Calculated properties

amorphous aluminum zinc phosphorus oxide (Al0.6Zn0.27P0.13O1.495) by r2SCAN+rVV10 (remark: a learned potential made the glass; this method failed its lab check; its conductivities tend to be low) => thermal conductivity (Allen-Feldman, 100 K) 0.439 W/(m K), thermal conductivity (Allen-Feldman, 150 K) 0.631 W/(m K), thermal conductivity (Allen-Feldman, 200 K) 0.772 W/(m K), thermal conductivity (Allen-Feldman, 250 K) 0.874 W/(m K), thermal conductivity (Allen-Feldman, 400 K) 1.04 W/(m K), thermal conductivity (Allen-Feldman, 500 K) 1.10 W/(m K)
amorphous Ta2O5, N on O's site, mean over sites, Fermi level at the valence band's top, against N2 molecules and O2 molecules by r²SCAN (remark: the same calculation in HSE06 failed its lab check; a learned potential made the glass) => defect formation energy (q = +1) 3.52 eV, defect formation energy (q = 0) 5.03 eV, defect formation energy (q = -1) 6.26 eV
a-IGTO (Sn:In:Ga = 52:26:22) by r2SCAN+rVV10 (remark: a learned potential made the glass; this method failed its lab check; its conductivities tend to be low) => Allen-Feldman thermal conductivity at 300 K 0.806 W/(m K), thermal diffusivity (300 K) 0.325 mm²/s
amorphous lanthanum tantalum oxide (La0.6Ta0.4O1.9) by r2SCAN+rVV10 (remark: a learned potential made the glass) => vibrational specific heat (harmonic, T = 500 K) 0.353 J/(g K), vibrational specific heat (harmonic, T = 600 K) 0.363 J/(g K)
amorphous Si90Mg10 oxide by r2SCAN+rVV10 (remark: a learned potential made the glass) => vibrational specific heat (harmonic, T = 500 K) 0.979 J/(g K), vibrational specific heat (harmonic, T = 600 K) 1.04 J/(g K)
amorphous Bi58W18Nb12Ta12 oxide by r2SCAN+rVV10 (remark: a learned potential made the glass) => density ρ 7.515 g/cm3, modulus of elasticity in tension 54.958 GPa, average cation coordination number 5.608, average distance between bonded atoms 2.156 Å, energy of formation -2.040 eV/atom
a-Si4N2O5, H dopant on an O site (H(O)), arithmetic mean over sites, Fermi level at EV, with respect to molecular H2 and molecular O2 by HSE06 (remark: this method failed its lab check in oxides; a learned potential made the glass; HSE06 spreads holes too much in silica) => defect formation energy (q = +1) 3.32 eV, defect formation energy (q = 0) 6.01 eV, defect formation energy (q = -1) 9.07 eV
amorphous Ge32S68 by a learned potential => density ρ 2.386 g/cm3, total atomic number density 31.906 atoms/nm³, mean coordination number 2.652
a-HfSiON (21.7 at.% Hf, 15.1 at.% Si, 42.3 at.% O and 20.9 at.% N) by r2SCAN with HSE06's shift (remark: a learned potential made the glass) => calculated optical band gap Eg from the Tauc plot 3.955 eV, refractive index at 633 nm 2.063
W4La metallic glass by r²SCAN (remark: a learned potential made the glass; the alloy has partly unmixed) => resistivity ρ at 300 K (Kubo-Greenwood) 151 μΩ·cm
Mo-Ge metallic glass (21 at.% Ge, balance Mo) by r²SCAN (remark: a learned potential made the glass; some cells are partly ordered) => vibrational specific heat (harmonic, T = 500 K) 0.268 J/(g K), vibrational specific heat (harmonic, T = 600 K) 0.270 J/(g K)
a-Si:H (43 at.% H, 1.706 g/cc) by r2SCAN+rVV10 (remark: a learned potential made the glass) => κ_min (Cahill-Pohl, 300 K) 0.93 W/(m K), high-temperature limit of the Cahill-Pohl minimum thermal conductivity 1.0 W/(m K), speed of sound (longitudinal) 5.52 km s⁻¹, shear-wave velocity VS 3.21 km s⁻¹
a-AlN, Yb dopant on an Al site (Yb(Al)), average over sites by HSE06 (remark: this method failed its lab check in oxides; a learned potential made the glass; the carrier often lies away from the defect) => (+/0) level relative to the valence band maximum 0.39 eV, (+/0) level's depth below the conduction band minimum 3.13 eV
amorphous tantalum silicon oxide (Ta0.84Si0.16O2.42) by r2SCAN+rVV10 (remark: a learned potential made the glass) => high-frequency dielectric constant 3.75, relative permittivity εr (static) 14.9
amorphous Si63La37 oxynitride with 30% N by r2SCAN+rVV10 (remark: a learned potential made the glass) => vibrational specific heat (harmonic, T = 100 K) 0.187 J/(g K), vibrational specific heat (harmonic, T = 150 K) 0.277 J/(g K), vibrational specific heat (harmonic, T = 200 K) 0.350 J/(g K), vibrational specific heat (harmonic, T = 250 K) 0.409 J/(g K), vibrational specific heat (harmonic, T = 300 K) 0.457 J/(g K), vibrational specific heat (harmonic, T = 400 K) 0.527 J/(g K)
amorphous zirconium hafnium lanthanum magnesium oxide (Zr0.36Hf0.26La0.26Mg0.12O1.75) by r2SCAN+rVV10 (remark: a learned potential made the glass) => vibrational specific heat (harmonic, T = 500 K) 0.424 J/(g K), vibrational specific heat (harmonic, T = 600 K) 0.437 J/(g K)